Calculated properties

* α-quartz SiO2(0001) with 9.7 F per nm², etch step (*O)2SiF2 + Cl2(g) → (*O)SiClF2 + *OCl (Cl2 breaking the Si-O back bond), 1.44 nm² cell: r2SCAN+rVV10 (remark: this method missed its lab check on barriers; a lower path may exist) activation barrier relative to the adsorbed state 2.69 eV, ETS relative to the separated reactants 2.47 eV, activation barrier in the reverse direction 0.67 eV, overall activation energy, taken as the largest climb from any state to a later one 2.69 eV